Simulation summary

* HgZn4SeTe4 (space group #8), biaxially strained by +1.5% in the (001) plane: Stillinger-Weber (force field) (remark: without LO-TO splitting) maximum zone-center phonon frequency (no LO-TO splitting) 298 cm^-1
* Cd3PbSe4 (space group #47): GGA-PBEsol (remark: without LO-TO splitting) maximum zone-center phonon frequency (no LO-TO splitting) 162 cm^-1
* Cs4Mg2SnSi (space group #38): PET-OMat-S (machine-learned potential) (remark: without LO-TO splitting) maximum zone-center phonon frequency (no LO-TO splitting) 332 cm^-1
* TeP2O6F2 (space group P-3), +1% biaxial strain in the (0001) plane: r2SCAN+D3(BJ) (remark: without LO-TO splitting) maximum zone-center phonon frequency (no LO-TO splitting) 1068 cm^-1
* In3GaSe4 (space group #160), +1.6% [11-20] uniaxial strain: MACE-MPA-0+D3(BJ) (machine-learned potential) (remark: without LO-TO splitting) maximum zone-center phonon frequency (no LO-TO splitting) 250 cm^-1
* WSi2C3 (space group #44), +1.5% [001] uniaxial strain: PET-OMat-S (machine-learned potential) (remark: without LO-TO splitting) maximum zone-center phonon frequency (no LO-TO splitting) 734 cm^-1
* Ba2H2O2ClBr (space group #156), lattice parameters set to Sr2H2O2ClBr values: HSE (remark: without LO-TO splitting) maximum zone-center phonon frequency (no LO-TO splitting) 3846 cm^-1
* Cs2OsO2Cl4 (space group #12): r²SCAN (remark: without LO-TO splitting) maximum zone-center phonon frequency (no LO-TO splitting) 946 cm^-1
* RbCuSe (space group #139): r2SCAN+D3(BJ)-ATM (remark: without LO-TO splitting) maximum zone-center phonon frequency (no LO-TO splitting) 331 cm^-1
* LaSc2LuO6 (space group P3m1), on the lattice of LaY2LuO6: GGA-PBEsol (remark: without LO-TO splitting) maximum zone-center phonon frequency (no LO-TO splitting) 648 cm^-1
* Na3TaSe3S (space group #8): GGA-PBEsol (remark: without LO-TO splitting) maximum zone-center phonon frequency (no LO-TO splitting) 411 cm^-1
* CaIr2SiSn (space group #107): PET-OMAD-S (machine-learned potential) (remark: without LO-TO splitting) maximum zone-center phonon frequency (no LO-TO splitting) 380 cm^-1